[B3LYP-D4/C-PCM with no outer waters] uncharged aqueous species [Y(C₄H₃O₆)(H₂O)₆], capped square antiprismatic, singlet, ligand bound by 1 alcohol O and 2 carboxyl O, protonated at alcohol O; ligand, in any protonation state: L-tartrate: Y–O bond length to the ligand's alcohol group = 2.237 Å, shortest distance from Y to a coordinated carboxyl O atom = 2.353 Å, largest distance from Y to a coordinated carboxyl O atom = 2.400 Å, shortest Y–OH2 bond length = 2.464 Å, maximum Y–O distance to coordinated water = 2.587 Å
[B3LYP-D4/C-PCM with no outer waters] [Y(C₆H₄O₇)(H₂O)₅]⁻ in aqueous solution, dodecahedral, singlet, ligand bound by 1 alcohol O and 2 carboxyl O; ligand, in any protonation state: citrate: Y–O bond length to the ligand's alcohol group = 2.187 Å, shortest distance from Y to a coordinated carboxyl O atom = 2.313 Å, largest distance from Y to a coordinated carboxyl O atom = 2.349 Å, shortest Y–OH2 bond length = 2.445 Å, maximum Y–O distance to coordinated water = 2.476 Å